## Sc2HfRu3 [P-3m1], Ni substituting for Ru (next to 1 Hf and 7 Sc), 1 in 18
DFT-HSE06 results
density of states within about 0.4 eV of the Fermi level: 0.397 states/eV per atom

## triclinic Ni6AgCu [P-1]
HISS results
theoretical band gap: 0.00 eV

## orthorhombic SrLaAg10 [Pmmm], Pd(Ag) center (site 2 of 5), 1/20 substitution
DFT-r2SCAN results
lattice constant a: 4.616 Å
lattice constant b: 5.665 Å
lattice constant c: 9.733 Å
mean distance from the doped site to its 8 nearest neighbours: 2.809 Å
change in volume per atom: -0.996 %

## monoclinic Cd8S3Se3Te2 [Pm], Se(S)^{×} center (site 2 of 2), 32-atom supercell
DFT-HSE06 results
theoretical widest gap near the Fermi level: 1.288 eV
theoretical gap between filled and empty levels: 1.288 eV

## Ag3Al7, thin film exposing the (110) face, ~12 Å thick ({551} of the parent cubic lattice), outermost Al replaced by Co
DFT-HSE06 results
remark: doubtful
work function: 4.25 eV

## orthorhombic Ag2HgSnSe2Te2 [Fmm2], Cd(Hg) center, 1/4 substitution
DFT (LDA) results
density of states within about 0.4 eV of the Fermi level: 0.171 states/eV per atom

## AgCoF4 [P2/m], Ni substituting for Co, 1 in 4
HISS results
theoretical gap between filled and empty levels: 0.865 eV
net spin moment of the cell: 3 μB
largest spin moment on one atom: 3.304 μB

## tetragonal LaZr2NbO8 [I-4], La(i)^{×} center, 24 atoms per supercell, pure elements as reference
vdW-DF3-opt2 results
remark: doubtful: it includes the strain energy of another functional's geometry
formation energy: 3.20 eV

## orthorhombic Y3GaSi3 [Imm2]
PET-MAD-S 1.6 (machine-learned potential) results
formation energy: -0.80 eV per atom

## Mg2STe [R3m], (11-20) surface, 6.4 Å film
DFT-PBEsol results
surface energy: 0.42 J/m²

## monoclinic Au5In2 [C2/c], (001) facet, t_film = 11.3 Å
DFT-r2SCAN results
density of states within about 0.2 eV of the Fermi level: 0.313 states/eV per atom

## cubic MnIr3 [Pm-3m], (111) facet, t_film = 4.4 Å
BEEF-vdW results
remark: doubtful: it includes the strain energy of another functional's geometry
surface energy: 2.24 J/m²